formula, space group, case, theory, magnetic moment [Bohr magnetons per atom]
trigonal Al₃Hf₂Mn₄, P-3m1, ↑↓↑↓ spin stacking of (11-20) planes, PBEsol+SOC, 0.00